Ge dangling bond (backed by two Ge and one Si) with added H near the interface of SiO2 on relaxed Si0.25Ge0.75(001), at a depth of 0.5 Å in the Si0.25Ge0.75 from interface 2 by r²SCAN (remark: one site in one model; a lower structure may be missing; the same calculation in HSE06 missed its lab check) => binding energy (positive if bound) relative to interstitial H 8.6 Å into the Si0.25Ge0.75 (Fermi level at the VBM of Si0.25Ge0.75) 2.05 eV, binding energy (positive if bound) relative to interstitial H 8.6 Å into the Si0.25Ge0.75 (Fermi level at mid-gap of Si0.25Ge0.75) 1.91 eV, binding energy (positive if bound) relative to interstitial H 8.6 Å into the Si0.25Ge0.75 (Fermi level at the CBM of Si0.25Ge0.75) 1.44 eV